CsSbF6 in No. 148, (11-20) surface, d_slab = 12.2 Å
functional: PET-OMAD-S (machine-learned potential)
surface energy: 0.07 J/m²

LuScAlN3 in Imm2, (010) surface, 4.5 Å film
functional: PET-OMAD-S (machine-learned potential)
surface energy: 0.91 J/m²

Pb6SSe2Te3 in No. 12, (010) surface, d_slab = 19.9 Å
functional: DFT (PBEsol)
surface energy: 0.41 J/m²

InBP2 in No. 156, (11-20) surface, d_slab = 5.4 Å
functional: DFT (r2SCAN)
surface energy: 0.30 J/m²

WTaN2 in No. 44, (100) surface, d_slab = 4.4 Å
functional: DFT (PBEsol)
remark: doubtful: it includes the strain energy of another functional's geometry
surface energy: 3.09 J/m²

SnGeSeTe in No. 160, (11-20) surface, d_slab = 8.4 Å
functional: SevenNet-l3i5 (machine-learned potential)
surface energy: 0.21 J/m²

Ga3Y in No. 194, (0001) surface, d_slab = 6.8 Å
functional: DFT (PBEsol)
surface energy: 1.08 J/m²

Cd2BaSb2 in No. 164, (10-11) surface, d_slab = 3.7 Å
functional: DFT (PBE)
surface energy: 0.32 J/m²

pseudobrookite-type Ti2MgO5, (001) surface, d_slab = 4.9 Å
functional: DFT (PBE)
remark: doubtful: it includes the strain energy of another functional's geometry
surface energy: 1.08 J/m²

AlGa2B2P5 in No. 160, (11-20) surface, d_slab = 7.2 Å
functional: PET-OMat-S (machine-learned potential)
surface energy: 0.57 J/m²

KYS2 in R-3m, (11-20) surface, 8.1 Å film
functional: PET-OMAD-S (machine-learned potential)
surface energy: 0.71 J/m²

Pt2GeSi in Pmma, (100) surface, 4.9 Å film
functional: DFT (PBEsol)
surface energy: 0.82 J/m²